crystal, symmetry, case, theory, remark, result, experiment
chalcopyrite MgGeP2, -, "point defect Mn_Ge, on 1 of 8 sublattice sites", DFT-PBEsol, -, net spin moment of the cell 3 μB; largest spin moment on one atom 2.469 μB, -
Mg-Rh-Cu compound Mg4RhCu3, "P4/mmm, no. 123", -, PBEsol+SOC, -, density of states within about 0.4 eV of the Fermi level 0.397 states/eV per atom, -
Au-Ag-Al compound Au5Ag5Al2, "C2/m, no. 12", "point defect Ni_Al, on 1 of 6 sublattice sites", r2SCAN+rVV10, -, density of states within about 0.4 eV of the Fermi level 0.290 states/eV per atom, -
In3ZnCo4Ir4Hf4, "P-43m, no. 215", -, DFT-r2SCAN, -, density of states within about 0.4 eV of the Fermi level 0.314 states/eV per atom; spin polarisation near the Fermi level 49.02 %; largest spin moment on one atom 1.233 μB, -
NbPd9Ag2, P4/mmm, "neutral Pd-on-Ag antisite, 24-atom cell", rev-vdW-DF2, -, density of states within about 0.4 eV of the Fermi level 0.912 states/eV per atom, -
double perovskite PtLa2MgO6, -, "(010) surface, 11.3 Å thick", EV93, -, ionization energy 4.53 eV, -
CdO, I4/mcm, "(101) surface, 8.0 Å film", DFT-HSE06, -, surface energy 0.66 J/m2, "CdO (Fm-3m): mean surface energy = 0.5 J/m² (rough surface enthalpy from heat of dissolution of powder, heat of solution calorimetry)"
Ba3MnSn2O9, P-3m1, "neutral Sn vacancy, 30-atom cell", DFT-r2SCAN, -, net spin moment of the cell 5.924 μB; largest spin moment on one atom 2.625 μB, -
potassium platinum antimonide K2PtSb2, "Cmcm, no. 63", "(100) surface, 6.9 Å thick", DFT-PBEsol, -, surface energy 0.15 J/m2, -
Co-Cu-Al compound CoCu6Al, "Pmmm, no. 47", "point defect Ga_Co, on 1 of 4 sublattice sites", DFT-r2SCAN, -, lattice constant a 3.614 Å; lattice constant b 3.614 Å; lattice constant c 7.265 Å; mean distance from the doped site to its 12 nearest neighbours 2.569 Å; change in volume per atom 0.847 %, -
titanium vanadium carbide Ti3V2C5, "C2/m, no. 12", -, WC, -, density of states within about 0.4 eV of the Fermi level 0.344 states/eV per atom, -
PtPd3, P-6m2, "(11-20) surface, 8.2 Å film", r2SCAN+D3(BJ)+SOC, doubtful: it includes the strain energy of another functional's geometry, surface energy 2.38 J/m2, -
indium sulfide In2S3, "Pbam, no. 55", "point defect P_S (site 2 of 3), on 1 of 24 sublattice sites", MACE-MPA-0+D3(BJ) (machine-learned potential), -, substitution energy 1.61 eV, -
barium copper oxide Ba3Cu2O5, -, "(010) film, film thickness ~8 Å, plane indexed on the ordered lattice, Ca replacing the outermost Ba atoms", DFT-HSE06, -, largest spin moment on one atom 0.414 μB, -
calcium gold germanide Ca4Au2Ge, "R-3m, no. 166", "point defect Na_Ca (5-fold site), dopant: Na, 6.25%", DFT-HSE06, -, density of states within about 0.4 eV of the Fermi level 0.295 states/eV per atom, -
Pb2CdSeTe2, C2/m, "(110) surface, 8.3 Å film", PET-OMAD-S (machine-learned potential), -, surface energy 0.27 J/m2, -
Ti-Fe compound Ti2Fe, "I4/mmm, no. 139", -, HSE12, -, theoretical band gap 0.00 eV, -
CdMgGe2P4, "I-4, no. 82", "point defect Ag_Cd, on 1 of 5 sublattice sites", DFT-HSE06, doubtful: it includes the strain energy of another functional's geometry, substitution energy 1.43 eV, -
BiRhBr6, C2, "sheet, 3 layers", r2SCAN+rVV10, -, mean electron mass 4.19 m_e, -
SrBeAsH, P3m1, "neutral As vacancy, 36-atom cell", TASK, -, net spin moment of the cell 1 μB; largest spin moment on one atom 0.035 μB, -
GaAl4PAs4, Cm, "(010) surface, 6.0 Å film", DFT (LDA), -, electron affinity 5.22 eV, -
Pb5S4Te, "Immm, no. 71", "(100) surface, 8.5 Å thick", DFT-HSE06, -, electron affinity 3.26 eV, -
gallium aluminum nitride Ga5Al2N7, "Imm2, no. 44", -, DFT-PBEsol, -, energy of formation -0.83 eV/atom, -
rubidium gold telluride RbAuTe, "P6_3/mmc, no. 194", -, WC, doubtful: it includes the strain energy of another functional's geometry, energy of formation -0.64 eV/atom, -